Computed values

| crystal | space group | method | remark | result |
|---|---|---|---|---|
| VMn<sub>2</sub> | #139 | HISS | - | elastic constant C13 110.6 GPa; elastic constant C33 551.6 GPa; elastic constant C44 157.1 GPa; Poisson's ratio (Hill average) 0.220; longitudinal speed of sound in a polycrystal 7.920 km/s; transverse speed of sound in a polycrystal 4.747 km/s |
| LiZn2InO4 | I-42m | DFT-PBEsol | - | elastic constant C13 93.99 GPa; elastic constant C33 137.0 GPa; elastic constant C44 52.72 GPa; Poisson's ratio (Hill average) 0.363 |
| InGa<sub>5</sub>ScN<sub>7</sub> | #160 | DFT-PBEsol | - | elastic constant C13 88.92 GPa; elastic constant C33 343.5 GPa; elastic constant C44 43.87 GPa; Poisson's ratio (Hill average) 0.319; longitudinal speed of sound in a polycrystal 6.692 km/s; transverse speed of sound in a polycrystal 3.450 km/s |
| HfZrAg<sub>2</sub> | #99 | DFT-PBEsol | - | elastic constant C13 105.7 GPa; elastic constant C33 168.4 GPa; elastic constant C44 81.90 GPa; Drude plasma energy (mean over directions) 4.518 eV; Drude plasma energy (in the basal plane) 4.682 eV; Drude plasma energy (along c) 4.172 eV |
| Sr2NiGe | R3m | DFT-PBEsol | - | elastic constant C13 7.32 GPa; elastic constant C33 33.94 GPa; elastic constant C44 3.76 GPa; Drude plasma energy (mean over directions) 2.676 eV; Drude plasma energy (in the basal plane) 3.197 eV; Drude plasma energy (along c) 1.023 eV |
| ScGa<sub>2</sub>AlN<sub>4</sub> | #156 | DFT-PBEsol | - | elastic constant C13 109.4 GPa; elastic constant C33 300.8 GPa; elastic constant C44 51.51 GPa; Poisson's ratio (Hill average) 0.316; longitudinal speed of sound in a polycrystal 7.659 km/s; transverse speed of sound in a polycrystal 3.974 km/s |
| CdZn<sub>3</sub>Si<sub>2</sub>O<sub>8</sub> | #166 | DFT-PBEsol | - | elastic constant C13 147.6 GPa; elastic constant C33 267.4 GPa; elastic constant C44 55.61 GPa; Poisson's ratio (Hill average) 0.354; longitudinal speed of sound in a polycrystal 6.916 km/s; transverse speed of sound in a polycrystal 3.285 km/s |
| TiRh<sub>2</sub>Cu | #123 | DFT-PBEsol | - | elastic constant C13 194.1 GPa; elastic constant C33 293.8 GPa; elastic constant C44 128.8 GPa; Drude plasma energy (mean over directions) 3.982 eV; Drude plasma energy (in the basal plane) 4.308 eV; Drude plasma energy (along c) 3.233 eV |
| Sc<sub>2</sub>N | #164 | DFT-PBEsol | - | elastic constant C13 31.70 GPa; elastic constant C33 192.6 GPa; elastic constant C44 4.22 GPa; Poisson's ratio (Hill average) 0.359 |
| PbGeSeTe | #160 | DFT-PBEsol | - | elastic constant C13 29.26 GPa; elastic constant C33 56.84 GPa; elastic constant C44 33.11 GPa; Poisson's ratio (Hill average) 0.241; longitudinal speed of sound in a polycrystal 3.282 km/s; transverse speed of sound in a polycrystal 1.918 km/s |
| ScAgAu | #107 | DFT-PBEsol | - | elastic constant C13 86.23 GPa; elastic constant C33 219.8 GPa; elastic constant C44 59.51 GPa; Poisson's ratio (Hill average) 0.324 |
| CaHfN<sub>2</sub> | #129 | optB88-vdW | - | elastic constant C13 88.24 GPa; elastic constant C33 195.0 GPa; elastic constant C44 47.78 GPa; Poisson's ratio (Hill average) 0.336 |
| BeSiSb<sub>2</sub> | #122 | DFT-PBEsol | - | elastic constant C13 41.50 GPa; elastic constant C33 103.1 GPa; elastic constant C44 49.96 GPa; Poisson's ratio (Hill average) 0.229; longitudinal speed of sound in a polycrystal 4.936 km/s; transverse speed of sound in a polycrystal 2.925 km/s |
| Cd<sub>3</sub>Mn<sub>3</sub>S<sub>2</sub>Se<sub>4</sub> | #164 | DFT-r2SCAN | not the ground state | elastic constant C13 52.24 GPa; elastic constant C33 125.7 GPa; elastic constant C44 36.57 GPa; largest spin moment on one atom 4.632 μB; Poisson's ratio (Hill average) 0.294; longitudinal speed of sound in a polycrystal 4.601 km/s |
| HgTlAs3O6 | R3 | HSE03 | - | elastic constant C13 15.75 GPa; elastic constant C33 74.67 GPa; elastic constant C44 9.51 GPa; Poisson's ratio (Hill average) 0.329; longitudinal speed of sound in a polycrystal 2.820 km/s; transverse speed of sound in a polycrystal 1.424 km/s |
| Ti<sub>2</sub>MnFeRu<sub>4</sub> | #139 | DFT-PBEsol | - | elastic constant C13 172.6 GPa; elastic constant C33 369.7 GPa; elastic constant C44 129.8 GPa; largest spin moment on one atom 3.036 μB; Poisson's ratio (Hill average) 0.289; longitudinal speed of sound in a polycrystal 6.413 km/s |
| TiVI<sub>6</sub> | #162 | rVV10 | not the ground state | elastic constant C13 6.52 GPa; elastic constant C33 38.67 GPa; elastic constant C44 4.96 GPa; largest spin moment on one atom 2.269 μB; Poisson's ratio (Hill average) 0.274 |
| BaBeSbH | #156 | DFT-PBEsol | - | elastic constant C13 27.98 GPa; elastic constant C33 77.73 GPa; elastic constant C44 42.41 GPa; Poisson's ratio (Hill average) 0.193; longitudinal speed of sound in a polycrystal 4.349 km/s; transverse speed of sound in a polycrystal 2.682 km/s |
| LaTeF | #194 | AM05 | - | elastic constant C13 38.76 GPa; elastic constant C33 108.5 GPa; elastic constant C44 42.79 GPa; Poisson's ratio (Hill average) 0.269; longitudinal speed of sound in a polycrystal 4.264 km/s; transverse speed of sound in a polycrystal 2.396 km/s |
| KBeP | P-6m2 | vdW-DF2 | - | elastic constant C13 8.08 GPa; elastic constant C33 76.51 GPa; elastic constant C44 19.21 GPa; Poisson's ratio (Hill average) 0.199; longitudinal speed of sound in a polycrystal 6.644 km/s; transverse speed of sound in a polycrystal 4.073 km/s |
| PdZnSb2 | P-3m1 | DFT-PBEsol | - | elastic constant C13 55.01 GPa; elastic constant C33 157.6 GPa; elastic constant C44 30.38 GPa; Drude plasma energy (mean over directions) 5.776 eV; Drude plasma energy (in the basal plane) 6.054 eV; Drude plasma energy (along c) 5.175 eV |
| SrCaS<sub>2</sub> | #166 | DFT-PBEsol | - | elastic constant C13 37.52 GPa; elastic constant C33 97.44 GPa; elastic constant C44 46.12 GPa; Poisson's ratio (Hill average) 0.230; longitudinal speed of sound in a polycrystal 5.735 km/s; transverse speed of sound in a polycrystal 3.395 km/s |
| La<sub>2</sub>Ru<sub>3</sub>Co | #166 | DFT-PBEsol | - | elastic constant C13 121.9 GPa; elastic constant C33 187.4 GPa; elastic constant C44 17.11 GPa; largest spin moment on one atom 0.886 μB; Poisson's ratio (Hill average) 0.449; longitudinal speed of sound in a polycrystal 4.123 km/s |
| SrCoZn<sub>6</sub> | #123 | DFT-PBEsol | - | elastic constant C13 58.36 GPa; elastic constant C33 99.08 GPa; elastic constant C44 6.97 GPa; largest spin moment on one atom 0.658 μB; Poisson's ratio (Hill average) 0.403; longitudinal speed of sound in a polycrystal 3.695 km/s |